- rhombohedral ScNbP₂ (R3m, #160): PBEsol+DMFT largest long-lived d-shell local moment in the paramagnetic state 0.000 Bohr magnetons, largest instantaneous d-shell magnetic moment 1.720 Bohr magnetons, QP mass enhancement 1.036
- NaCoF6 (R-3): PBEsol (remark: doubtful: two programs disagree under PBEsol) max. atomic spin moment ms 1.316 Bohr magnetons